Formula	System	Functional	Remark	Charge state of lowest formation energy over the whole Ge band gap [e]
O vacancy close to the Ge(001)/Al2O3 interface	3.5 Å into the amorphous Al2O3 film, measured from interface 1 (top (001) surface of Ge in contact with Al2O3), site with 3-fold coordination to Al	HSE06	one site in one model; shallow levels aren't counted; includes a wider rearrangement of the stack; a lower structure may be missing	2
O vacancy close to the Ge(001)/GeO2 interface	0.1 Å from interface 2 in a-GeO2, coordinated by 2 Ge	HSE06	one site in one model; shallow levels aren't counted	0.00